DFT results

trigonal Hf2Ta3VC6 (space group P3m1), titanium replacing hafnium (site 2 of 2), 1/8 substitution by PBEsol → substitution energy E_sub 0.12 eV
Ruddlesden-Popper Ba2SnO4 (space group I4/mmm), gold replacing tin, 1/5 substitution by HSE06 → substitution energy E_sub 6.56 eV
chalcopyrite CuGaTe2 (space group I-42d), indium replacing copper, 1/8 substitution by r²SCAN (remark: doubtful) → substitution energy E_sub 1.62 eV
inverse perovskite Ba3SiO, sulfur replacing oxygen, 1/8 substitution by r²SCAN (remark: doubtful) → substitution energy E_sub 1.62 eV
Ti4Ir7Si6 (space group Im-3m), V substituting for Ti, 1 in 8 by r²SCAN → substitution energy E_sub 0.92 eV
trigonal HfZr3Al2C2 (space group P3m1), fluorine replacing carbon (next to 6 Zr), 1/8 substitution by PBEsol → substitution energy E_sub -1.42 eV
ilmenite-type CuVO3 (space group R-3), iron replacing vanadium, 1/8 substitution by r2SCAN+rVV10 → substitution energy E_sub 3.76 eV
monoclinic Cu2CdSnSSe3 (space group Cm), iodine replacing selenium (site 2 of 2), 1/12 substitution by HSE06 (remark: doubtful: it includes the strain energy of another functional's geometry) → substitution energy E_sub 1.23 eV